Computed values

optPBE-vdW run on TaSi2 in Fddd, +4.5% [100]/[001] shear strain finished: density of states within about 0.2 eV of the Fermi level = 0.267 states/eV per atom, energy relative to the unstrained cell = 12.59 meV/atom, shear stress = 5.863 GPa